Calculated properties

Formula & Symmetry & Case & Method & Remark & ω$_{max}$(Γ) [cm^-1] \\
\hline
GeSi$_3$C$_4$ & P$\bar{4}$m2, #115 & +1.5% uniaxial strain along [001] & PBEsol & without LO-TO splitting & 886 \\